DFT results

At the rev-vdW-DF2 level, Si-terminated hexagonal MoSi2(10-11) with an adsorbed layer of C6H6 (1.07 nm² surface supercell) (remark: not checked against measurements; the surface itself rearranges; at best metastable in rev-vdW-DF2; a forced packing, past saturation) shows a mean energy of adsorption per adsorbed species at 3.7 nm⁻² (more negative = stronger binding, zero = unbound) of 0.50 eV.
At the RPBE//rev-vdW-DF2 level, CO on Mo(111) (1.2 nm² surface supercell) shows a mean energy of adsorption per adsorbed species at 0.8 nm⁻² (more negative = stronger binding, zero = unbound) of -1.43 eV, a mean energy of adsorption per adsorbed species at 3.3 nm⁻² (more negative = stronger binding, zero = unbound) of -1.56 eV, a mean energy of adsorption per adsorbed species at 5.8 nm⁻² (more negative = stronger binding, zero = unbound) of -1.58 eV, a mean energy of adsorption per adsorbed species at 7.5 nm⁻² (more negative = stronger binding, zero = unbound) of -1.50 eV, a mean energy of adsorption per adsorbed species at 9.2 nm⁻² (more negative = stronger binding, zero = unbound) of -1.38 eV and a mean energy of adsorption per adsorbed species at 11.6 nm⁻² (more negative = stronger binding, zero = unbound) of -1.15 eV.
According to r2SCAN+rVV10//rev-vdW-DF2, an adlayer of cod on Rh(111) (1.57 nm² cell, cod: 1,5-cyclooctadiene) (remark: not checked against measurements; a forced packing, past saturation; the slab's lower magnetic state isn't used) has a mean energy of adsorption per adsorbed species at 3.8 nm⁻² (more negative = stronger binding, zero = unbound) of -1.47 eV and a mean energy of adsorption per adsorbed species at 4.5 nm⁻² (more negative = stronger binding, zero = unbound) of -0.43 eV.
According to r2SCAN+rVV10//rev-vdW-DF2, the CH3 adlayer on the Si/Ti-terminated C54-TiSi2(131) surface (a < b < c) (1.11 nm² surface supercell) (remark: not checked against measurements) has a mean energy of adsorption per adsorbed species at 0.9 nm⁻² (more negative = stronger binding, zero = unbound) of -2.25 eV, a mean energy of adsorption per adsorbed species at 2.7 nm⁻² (more negative = stronger binding, zero = unbound) of -2.21 eV, a mean energy of adsorption per adsorbed species at 5.4 nm⁻² (more negative = stronger binding, zero = unbound) of -2.18 eV, a mean energy of adsorption per adsorbed species at 7.2 nm⁻² (more negative = stronger binding, zero = unbound) of -2.07 eV, a mean energy of adsorption per adsorbed species at 8.1 nm⁻² (more negative = stronger binding, zero = unbound) of -1.99 eV and a mean energy of adsorption per adsorbed species at 9.0 nm⁻² (more negative = stronger binding, zero = unbound) of -1.90 eV.
According to RPBE//rev-vdW-DF2, the NO(ads) layer on Mo2N(001) (β phase, Mo/N-term.) (1.08 nm² surface supercell) (remark: not checked against measurements) has a mean energy of adsorption per adsorbed species at 0.9 nm⁻² (more negative = stronger binding, zero = unbound) of -2.82 eV, a mean energy of adsorption per adsorbed species at 1.9 nm⁻² (more negative = stronger binding, zero = unbound) of -2.79 eV, a mean energy of adsorption per adsorbed species at 2.8 nm⁻² (more negative = stronger binding, zero = unbound) of -2.70 eV, a mean energy of adsorption per adsorbed species at 5.6 nm⁻² (more negative = stronger binding, zero = unbound) of -2.26 eV, a mean energy of adsorption per adsorbed species at 10.2 nm⁻² (more negative = stronger binding, zero = unbound) of -1.96 eV and a mean energy of adsorption per adsorbed species at 11.1 nm⁻² (more negative = stronger binding, zero = unbound) of -1.96 eV.
At the r2SCAN+rVV10//rev-vdW-DF2 level, an adlayer of cod on Al-terminated θ-CuAl2(001) (1.83 nm² cell, cod: 1,5-cyclooctadiene) (remark: not checked against measurements) shows a mean energy of adsorption per adsorbed species at 0.5 nm⁻² (more negative = stronger binding, zero = unbound) of -1.44 eV, a mean energy of adsorption per adsorbed species at 1.1 nm⁻² (more negative = stronger binding, zero = unbound) of -1.48 eV, a mean energy of adsorption per adsorbed species at 1.6 nm⁻² (more negative = stronger binding, zero = unbound) of -1.41 eV, a mean energy of adsorption per adsorbed species at 2.2 nm⁻² (more negative = stronger binding, zero = unbound) of -1.37 eV, a mean energy of adsorption per adsorbed species at 2.7 nm⁻² (more negative = stronger binding, zero = unbound) of -1.33 eV and a mean energy of adsorption per adsorbed species at 3.3 nm⁻² (more negative = stronger binding, zero = unbound) of -1.20 eV.
At the RPBE//rev-vdW-DF2 level, AlF-covered Al/Ir-terminated IrAl(110) (1.02 nm² surface supercell) (remark: not checked against measurements; the surface itself rearranges; at best metastable in rev-vdW-DF2) shows a mean energy of adsorption per adsorbed species at 12.7 nm⁻² (more negative = stronger binding, zero = unbound) of -1.96 eV.
At the RPBE//rev-vdW-DF2 level, CO-covered Al/Co-terminated CoAl(110) (0.91 nm² surface supercell) (remark: not checked against measurements; at best metastable in rev-vdW-DF2; a forced packing, past saturation; lies above a mixture of thinner and denser layers in rev-vdW-DF2) shows a mean energy of adsorption per adsorbed species at 14.3 nm⁻² (more negative = stronger binding, zero = unbound) of -0.52 eV.
At the RPBE//rev-vdW-DF2 level, atomic Zn adlayer on Ni(111) (0.85 nm² surface supercell) (remark: not checked against measurements; lies above a mixture of thinner and denser layers in rev-vdW-DF2) shows a mean energy of adsorption per adsorbed species at 4.7 nm⁻² (more negative = stronger binding, zero = unbound) of -1.09 eV, a mean energy of adsorption per adsorbed species at 7.1 nm⁻² (more negative = stronger binding, zero = unbound) of -1.17 eV and a mean energy of adsorption per adsorbed species at 9.4 nm⁻² (more negative = stronger binding, zero = unbound) of -1.16 eV.
According to r2SCAN+rVV10//rev-vdW-DF2, an adlayer of iPr-dad on Si-terminated CoSi2(111) (1.49 nm² cell, iPr-dad: 1,4-diisopropyl-1,4-diazabutadiene) (remark: not checked against measurements; a forced packing, past saturation) has a mean energy of adsorption per adsorbed species at 2.7 nm⁻² (more negative = stronger binding, zero = unbound) of -1.39 eV and a mean energy of adsorption per adsorbed species at 3.4 nm⁻² (more negative = stronger binding, zero = unbound) of 0.84 eV.
According to optB88-vdW//rev-vdW-DF2, an adlayer of CO on Co(0001) (0.85 nm² cell) (remark: not checked against measurements; a forced packing, past saturation) has a mean energy of adsorption per adsorbed species at 15.3 nm⁻² (more negative = stronger binding, zero = unbound) of -1.27 eV.
At the rev-vdW-DF2 level, an adlayer of CO on Si-terminated TiSi(210) (axes b < c < a) (0.97 nm² cell) (remark: not checked against measurements) shows a mean energy of adsorption per adsorbed species at 1.0 nm⁻² (more negative = stronger binding, zero = unbound) of -1.41 eV, a mean energy of adsorption per adsorbed species at 2.1 nm⁻² (more negative = stronger binding, zero = unbound) of -1.43 eV, a mean energy of adsorption per adsorbed species at 4.1 nm⁻² (more negative = stronger binding, zero = unbound) of -1.36 eV, a mean energy of adsorption per adsorbed species at 6.2 nm⁻² (more negative = stronger binding, zero = unbound) of -1.33 eV, a mean energy of adsorption per adsorbed species at 8.2 nm⁻² (more negative = stronger binding, zero = unbound) of -1.31 eV and a mean energy of adsorption per adsorbed species at 9.2 nm⁻² (more negative = stronger binding, zero = unbound) of -1.24 eV.
According to rev-vdW-DF2, a layer of adsorbed NO on Ni/Si-terminated NiSi(010) (lattice parameters b < a < c) (1.16 nm² surface supercell) (remark: not checked against measurements; at best metastable in rev-vdW-DF2) has a mean energy of adsorption per adsorbed species at 13.9 nm⁻² (more negative = stronger binding, zero = unbound) of -1.47 eV.
According to RPBE//rev-vdW-DF2, an adlayer of AlCl on Ru(0001) (1.02 nm² cell) (remark: not checked against measurements; lies above a mixture of thinner and denser layers in rev-vdW-DF2) has a mean energy of adsorption per adsorbed species at 2.9 nm⁻² (more negative = stronger binding, zero = unbound) of -2.68 eV, a mean energy of adsorption per adsorbed species at 3.9 nm⁻² (more negative = stronger binding, zero = unbound) of -2.66 eV and a mean energy of adsorption per adsorbed species at 5.9 nm⁻² (more negative = stronger binding, zero = unbound) of -2.72 eV.
At the rev-vdW-DF2 level, CO adlayer on Al-terminated Al3Ti(110) (1.4 nm² surface supercell) (remark: not checked against measurements; the surface itself rearranges) shows a mean energy of adsorption per adsorbed species at 6.4 nm⁻² (more negative = stronger binding, zero = unbound) of -1.05 eV and a mean energy of adsorption per adsorbed species at 8.6 nm⁻² (more negative = stronger binding, zero = unbound) of -0.99 eV.
According to r2SCAN+rVV10//rev-vdW-DF2, AlCl on Ir(111) (1.03 nm² surface supercell) (remark: not checked against measurements) has a mean energy of adsorption per adsorbed species at 1.0 nm⁻² (more negative = stronger binding, zero = unbound) of -4.18 eV, a mean energy of adsorption per adsorbed species at 7.8 nm⁻² (more negative = stronger binding, zero = unbound) of -4.38 eV, a mean energy of adsorption per adsorbed species at 8.7 nm⁻² (more negative = stronger binding, zero = unbound) of -4.18 eV, a mean energy of adsorption per adsorbed species at 9.7 nm⁻² (more negative = stronger binding, zero = unbound) of -4.06 eV and a mean energy of adsorption per adsorbed species at 10.7 nm⁻² (more negative = stronger binding, zero = unbound) of -3.88 eV.
At the r2SCAN+rVV10//rev-vdW-DF2 level, an adlayer of iPr-dad on Si-terminated NiSi2(111) (1.54 nm² cell, iPr-dad: 1,4-diisopropyl-1,4-diazabutadiene) (remark: not checked against measurements; the surface itself rearranges; a forced packing, past saturation) shows a mean energy of adsorption per adsorbed species at 2.6 nm⁻² (more negative = stronger binding, zero = unbound) of -1.31 eV and a mean energy of adsorption per adsorbed species at 3.3 nm⁻² (more negative = stronger binding, zero = unbound) of 0.21 eV.
According to optB88-vdW//rev-vdW-DF2, NO* on Si-terminated tetragonal WSi2(112) (1.24 nm² surface supercell) (remark: not checked against measurements; the surface itself rearranges; lies above a mixture of thinner and denser layers in rev-vdW-DF2) has a mean energy of adsorption per adsorbed species at 8.0 nm⁻² (more negative = stronger binding, zero = unbound) of -2.46 eV.
At the optB88-vdW//rev-vdW-DF2 level, NO adlayer on Al-terminated Al3Ta(110) (1.4 nm² surface supercell) (remark: not checked against measurements; the surface itself rearranges; at best metastable in rev-vdW-DF2) shows a mean energy of adsorption per adsorbed species at 5.7 nm⁻² (more negative = stronger binding, zero = unbound) of -2.58 eV.
At the RPBE//rev-vdW-DF2 level, a layer of adsorbed COD on the Pt(111) slab (1.69 nm² cell, cod: 1,5-cyclooctadiene) (remark: not checked against measurements) shows a mean energy of adsorption per adsorbed species at 0.6 nm⁻² (more negative = stronger binding, zero = unbound) of -0.25 eV, a mean energy of adsorption per adsorbed species at 1.2 nm⁻² (more negative = stronger binding, zero = unbound) of -0.09 eV, a mean energy of adsorption per adsorbed species at 1.8 nm⁻² (more negative = stronger binding, zero = unbound) of 0.02 eV and a mean energy of adsorption per adsorbed species at 3.0 nm⁻² (more negative = stronger binding, zero = unbound) of -0.12 eV.
According to optB88-vdW//rev-vdW-DF2, an adlayer of C2H4 on Si-terminated IrSi(011) (axes b < a < c) (1.57 nm² cell) (remark: not checked against measurements) has a mean energy of adsorption per adsorbed species at 0.6 nm⁻² (more negative = stronger binding, zero = unbound) of -1.08 eV, a mean energy of adsorption per adsorbed species at 4.4 nm⁻² (more negative = stronger binding, zero = unbound) of -1.23 eV and a mean energy of adsorption per adsorbed species at 5.1 nm⁻² (more negative = stronger binding, zero = unbound) of -1.25 eV.
According to r2SCAN+rVV10//rev-vdW-DF2, an adlayer of N(CH3)3 on Al-terminated RuAl(100) (1.07 nm² cell) (remark: not checked against measurements) has a mean energy of adsorption per adsorbed species at 0.9 nm⁻² (more negative = stronger binding, zero = unbound) of -1.07 eV, a mean energy of adsorption per adsorbed species at 1.9 nm⁻² (more negative = stronger binding, zero = unbound) of -1.01 eV and a mean energy of adsorption per adsorbed species at 2.8 nm⁻² (more negative = stronger binding, zero = unbound) of -0.96 eV.
According to RPBE//rev-vdW-DF2, the (110) facet of CsCl-type RuSi, Ru/Si-terminated, with adsorbed NH3 (0.97 nm² surface supercell) (remark: not checked against measurements) has a mean energy of adsorption per adsorbed species at 1.0 nm⁻² (more negative = stronger binding, zero = unbound) of -0.51 eV, a mean energy of adsorption per adsorbed species at 2.1 nm⁻² (more negative = stronger binding, zero = unbound) of -0.42 eV, a mean energy of adsorption per adsorbed species at 3.1 nm⁻² (more negative = stronger binding, zero = unbound) of -0.34 eV, a mean energy of adsorption per adsorbed species at 4.1 nm⁻² (more negative = stronger binding, zero = unbound) of -0.28 eV, a mean energy of adsorption per adsorbed species at 5.1 nm⁻² (more negative = stronger binding, zero = unbound) of -0.15 eV and a mean energy of adsorption per adsorbed species at 6.2 nm⁻² (more negative = stronger binding, zero = unbound) of -0.05 eV.
At the RPBE//rev-vdW-DF2 level, AlF on W(110) (1.14 nm² surface supercell) (remark: not checked against measurements) shows a mean energy of adsorption per adsorbed species at 0.9 nm⁻² (more negative = stronger binding, zero = unbound) of -2.41 eV, a mean energy of adsorption per adsorbed species at 7.0 nm⁻² (more negative = stronger binding, zero = unbound) of -2.68 eV, a mean energy of adsorption per adsorbed species at 8.8 nm⁻² (more negative = stronger binding, zero = unbound) of -2.64 eV, a mean energy of adsorption per adsorbed species at 10.5 nm⁻² (more negative = stronger binding, zero = unbound) of -2.59 eV, a mean energy of adsorption per adsorbed species at 11.4 nm⁻² (more negative = stronger binding, zero = unbound) of -2.56 eV and a mean energy of adsorption per adsorbed species at 12.3 nm⁻² (more negative = stronger binding, zero = unbound) of -2.52 eV.